Simulation summary

Within HISS, RbCl2 (space group C2/m) (remark: without LO-TO splitting) is found to have a maximum zone-center phonon frequency (no LO-TO splitting) of 508 cm⁻¹.
SnPbSe2 (space group P4/mmm) was studied in rVV10 (remark: without LO-TO splitting), where its maximum zone-center phonon frequency (no LO-TO splitting) equals 92 cm⁻¹.